DFT results

DFT-PBEsol gives Ag$_5$Pd$_4$ [C2/m, no. 12] an average DOS within approximately ±0.2 eV of the Fermi level of 0.358 states/eV per atom. PBEsol+SOC predicts that Gd$_2$OSc$_2$ [P4/mmm, no. 123] (pressurized to 8 GPa) has an average DOS within approximately ±0.2 eV of the Fermi level of 0.893 states/eV per atom, a maximum spin magnetic moment on a single atom of 6.782 Bohr magnetons and a maximum absolute m$_{orb}$ over all atomic sites of 0.042 Bohr magnetons. DFT-r2SCAN gives CoIrMnSn [F$\bar{4}$3m, no. 216] an average DOS within approximately ±0.2 eV of the Fermi level of 0.271 states/eV per atom, an average v$_F$ of 6.548 10⁵ m/s, a spin polarisation near the Fermi level of 61.79 % and a maximum spin magnetic moment on a single atom of 3.542 Bohr magnetons. rSCAN predicts that La2Cu2Au3 [C2/m] (at 3 GPa) has an average DOS within approximately ±0.2 eV of the Fermi level of 0.549 states/eV per atom. TM predicts that CaLaIrZn [Amm2] has an average DOS within approximately ±0.2 eV of the Fermi level of 0.680 states/eV per atom and an average v$_F$ of 3.511 10⁵ m/s. DFT-HSE06 gives FeHf$_2$Si$_2$ [Immm, no. 71] an average DOS within approximately ±0.2 eV of the Fermi level of 0.483 states/eV per atom. PBEsol+SOC predicts that AgGa$_4$Ni [P4/mmm, no. 123] (-3% strain applied along the [001] axis) has an average DOS within approximately ±0.2 eV of the Fermi level of 0.334 states/eV per atom. MS-B86bl predicts that Co2NiGa [P4/mmm] has an average DOS within approximately ±0.2 eV of the Fermi level of 0.614 states/eV per atom, an average v$_F$ of 2.325 10⁵ m/s, a spin polarisation near the Fermi level of -62.32 % and a maximum spin magnetic moment on a single atom of 1.628 Bohr magnetons. DFT-HSE06 gives Cr7Ge [Pm-3] (+1% biaxial strain in the (111) plane) an average DOS within approximately ±0.2 eV of the Fermi level of 0.451 states/eV per atom, an E(ε) − E(0) of 2.305 meV/atom and an average of the two in-plane principal stresses (tension taken as positive) of 3.106 GPa. DFT-HSE06 gives BaCd$_6$Zn [P4/mmm, no. 123] an average DOS within approximately ±0.2 eV of the Fermi level of 0.433 states/eV per atom. SCAN predicts that Co$_3$Mn$_2$Sn [P$\bar{3}$m1, no. 164] has an average DOS within approximately ±0.2 eV of the Fermi level of 0.490 states/eV per atom, a spin polarisation near the Fermi level of 26.03 % and a maximum spin magnetic moment on a single atom of 3.280 Bohr magnetons. LDA (VWN) gives Cu3Au-type Cu$_3$Pt (+3% strain applied along the [110] axis) an average DOS within approximately ±0.2 eV of the Fermi level of 0.452 states/eV per atom.